DFT results

amorphous form of InGaZnO4, O atom (bonded to 2 In and 1 Ga; to 3 In and 1 Ga without the defect; 3.82 Å from the defect) at interstitial H (charge -1; as a hydroxyl; nearest metals Ga at 2.2 Å, Ga at 2.5 Å, Ga at 2.7 Å, Zn at 2.8 Å and In at 3.0 Å) | LAK on r2SCAN geometries (remark: such values missed their lab check; a learned potential made the glass; metals trap two of the electrons, and in HSE06 such forms are almost never as stable as charge +1; includes a lasting rearrangement of the glass) | quadrupole coupling C_Q of ¹⁷O 4.99 MHz